When O4Sm2Sr (Fd-3m) (temperature: 600, mass of: Sr, mass: 300.0) is calculated with Boltzmann equation in r2SCAN, with Sr's mass set to 300, the wave-like tunneling fraction of the lattice thermal conductivity at 600 K from the Boltzmann transport equation in r2SCAN with the mass of one element altered is 10.71 %, the r2SCAN BTE 4ph share of heat-carrying phonon scattering at T = 600 K with mass substitution on one element is 6.7 %, the κ-weighted median phonon MFP at 600 K with mass substitution on one element (Boltzmann transport, r2SCAN meta-GGA) is 48.3 nm, the lattice thermal conductivity along the a axis at 600 K from the Boltzmann transport equation in r2SCAN with the atomic mass of one element changed is 4.78 W/(m·K), the b-axis lattice thermal conductivity at 600 K (BTE, r2SCAN) with the atomic mass of one element changed is 4.78 W/(m·K) and the lattice thermal conductivity along the c axis at 600 K (BTE, r2SCAN, one element's mass modified) is 4.78 W/(m·K).